one Pd atom on freestanding single-layer graphene hosting a DV(555-777) defect / r2SCAN+rVV10 (remark: this method missed its lab check) / binding energy (at its deepest site, against the free atom, positive if bound) 2.26 eV / energy relative to the free atom (at the transition state for passing through) 2.52 eV / energy relative to bulk Pd (at its deepest site) 2.17 eV / energy relative to bulk Pd (at the transition state for passing through) 6.95 eV / energy relative to an adatom on the pristine sheet (at its deepest site) -0.75 eV / energy relative to an adatom on the pristine sheet (at the transition state for passing through) 4.03 eV
single Zn atom on freestanding monolayer 1H-MoS2 with one Mo and its six coordinating S atoms removed / rev-vdW-DF2 on r2SCAN+rVV10 geometries (remark: the same calculation in r2SCAN+rVV10 missed its lab check; the empty opening is metastable) / binding energy (at its deepest site, against the free atom, positive if bound) 3.64 eV / energy relative to an adatom on the pristine sheet (at its deepest site) -3.49 eV
one Pd atom on free-standing monolayer 1T-HfS2 with two S vacancies, one in each face and as close as they can be / r2SCAN+rVV10 (remark: this method missed its lab check) / binding energy (at its deepest site, against the free atom, positive if bound) 5.39 eV / energy relative to the free atom (at the transition state for passing through) -4.01 eV / energy relative to bulk Pd (at its deepest site) -0.95 eV / energy relative to bulk Pd (at the transition state for passing through) 0.43 eV / energy relative to an adatom on the pristine sheet (at its deepest site) -1.71 eV / energy relative to an adatom on the pristine sheet (at the transition state for passing through) -0.34 eV
one Ni atom on free-standing graphene with a six-atom hole (one ring) whose 6 rim atoms are replaced by N / rev-vdW-DF2 on r2SCAN+rVV10 geometries (remark: the same calculation in r2SCAN+rVV10 missed its lab check) / binding energy (at its deepest site, against the free atom, positive if bound) 4.44 eV / energy relative to an adatom on the pristine sheet (at its deepest site) -2.93 eV
single-atom Pb on a free-standing graphene monolayer with a 4-atom vacancy (central C + 3 first neighbours) / RPBE on r2SCAN+rVV10 geometries (remark: the same calculation in r2SCAN+rVV10 missed its lab check) / binding energy (at its deepest site, against the free atom, positive if bound) 1.40 eV / energy relative to the free atom (at the transition state for passing through) 1.59 eV / energy relative to an adatom on the pristine sheet (at its deepest site) -1.43 eV / energy relative to an adatom on the pristine sheet (at the transition state for passing through) 1.57 eV
one W atom on free-standing monolayer 1H-WS2 with a vacancy of one W and all its six S neighbours / rev-vdW-DF2 on r2SCAN+rVV10 geometries (remark: the same calculation in r2SCAN+rVV10 missed its lab check; includes a lasting relaxation of the sheet; the empty opening is metastable) / binding energy (at its deepest site, against the free atom, positive if bound) 9.29 eV / energy relative to the free atom (at the transition state for passing through) -8.86 eV / energy relative to an adatom on the pristine sheet (at its deepest site) -7.67 eV / energy relative to an adatom on the pristine sheet (at the transition state for passing through) -7.23 eV
one Mo atom on defect-free freestanding single-layer 1T-PtSe2 / HSE06+rVV10 on r2SCAN+rVV10 geometries (remark: the same calculation in r2SCAN+rVV10 missed its lab check; may not be converged) / binding energy (at its deepest site, against the free atom, positive if bound) 3.55 eV / energy relative to the free atom (at the transition state for passing through) -1.47 eV
single Mn atom on S-deficient freestanding monolayer 1T-SnS2, with a closest pair of S atoms removed from the top and bottom surfaces / rev-vdW-DF2 on r2SCAN+rVV10 geometries (remark: the same calculation in r2SCAN+rVV10 missed its lab check; a lower state that displaces an atom of the sheet isn't counted) / binding energy (at its deepest site, against the free atom, positive if bound) 3.68 eV / energy relative to an adatom on the pristine sheet (at its deepest site) -0.25 eV
copper (No. 225), substitutional Al-P pair (both on Cu sites), separated by 4.40 Å, their lattice sites by 4.37 Å, 2 host atoms adjacent to both, 108-site supercell / RPBE on rescaled r2SCAN geometries (remark: the same calculation in r2SCAN missed its lab check on indium's pairs in Cu and Ag; may not be converged with the k-mesh) / binding energy (positive if they attract) 0.013 eV
one Ru atom on free-standing single-layer trigonal-prismatic (1H) MoS2 with one top-face S vacancy, at 2% biaxial tensile strain / r2SCAN+rVV10 (remark: this method missed its lab check) / binding energy (at its deepest site, against the free atom, positive if bound) 5.01 eV / energy relative to the free atom (at the transition state for passing through) -1.78 eV / energy relative to bulk Ru (at its deepest site) 1.67 eV / energy relative to bulk Ru (at the transition state for passing through) 4.89 eV / energy relative to an adatom on the pristine sheet (at its deepest site) -2.04 eV / energy relative to an adatom on the pristine sheet (at the transition state for passing through) 1.19 eV
aluminum (No. 225), substitutional-interstitial Si-O pair (Si on the Al site), 108-site supercell, pair distance 1.88 Å, no shared host neighbors, O coordinated to 3 Al / PBEsol on rescaled r2SCAN geometries (remark: not checked against measurements; takes r2SCAN's k-mesh correction, which is too large for this functional) / binding energy (positive if they attract) -0.413 eV
Sn adatom on a free-standing 1H-TaS2 monolayer containing a single top-layer S vacancy / r2SCAN+rVV10 on rev-vdW-DF2 geometries (remark: this method missed its lab check; noisy, as this method makes the sheet falsely magnetic) / binding energy (at its deepest site, against the free atom, positive if bound) 3.31 eV / energy relative to the free atom (at the transition state for passing through) 1.41 eV / energy relative to an adatom on the pristine sheet (at its deepest site) 0.23 eV / energy relative to an adatom on the pristine sheet (at the transition state for passing through) 4.95 eV